Computed values

harmonic transition-state theory on r²SCAN+rVV10//rev-vdW-DF2 gives the reaction SiH2I* → SiH2* + I* on Ru/Si-terminated CsCl-type RuSi(110) (remark: the same calculation in rev-vdW-DF2 missed its lab check on barriers; no saddle was found on the path) a log10 of the forward rate constant in s⁻¹ (200 °C) of 13.0, a log10 of the forward rate constant in s⁻¹ (300 °C) of 13.1, a log10 of the forward rate constant in s⁻¹ (400 °C) of 13.1 and a log10 of the backward rate constant in s⁻¹ (300 °C, per site at unit coverages) of 12.1.
harmonic transition-state theory on RPBE//rev-vdW-DF2 predicts that the reaction Ru(EtCp)(dmpd)* → Ru(dmpd)* + (EtCp)* on Ru(0001) precovered with 1.3 (EtCp) per nm² (1.59 nm² cell, dmpd: 2,4-dimethylpentadienyl) (remark: DFT didn't follow the whole path; the saddle is mainly another motion than the bond's breaking; may be too fast, as any rise to the separated fragments isn't counted; the reactant is unbound in this method, so this means little) has a log10 of the forward rate constant in s⁻¹ (200 °C) of -2.3, a log10 of the forward rate constant in s⁻¹ (300 °C) of 0.3 and a log10 of the forward rate constant in s⁻¹ (400 °C) of 2.2.
harmonic transition-state theory on RPBE//rev-vdW-DF2 gives CH3CCH2* → CH2CCH2* + H* on the Si-terminated tetragonal WSi2(112) surface a log10 of the forward rate constant in s⁻¹ (200 °C) of -3.4, a log10 of the forward rate constant in s⁻¹ (300 °C) of -0.9, a log10 of the forward rate constant in s⁻¹ (400 °C) of 0.9 and a log10 of the backward rate constant in s⁻¹ (300 °C, per site at unit coverages) of 1.4.
harmonic transition-state theory on optB88-vdW//rev-vdW-DF2 predicts that CHCHCHC(a) → CHCHCC(a) + H(a) on the Si-terminated (111) face of CoSi2 (remark: the same calculation in rev-vdW-DF2 missed its lab check on barriers) has a log10 of the forward rate constant in s⁻¹ (200 °C) of -1.6, a log10 of the forward rate constant in s⁻¹ (300 °C) of 1.1, a log10 of the forward rate constant in s⁻¹ (400 °C) of 2.9 and a log10 of the backward rate constant in s⁻¹ (300 °C, per site at unit coverages) of 5.3.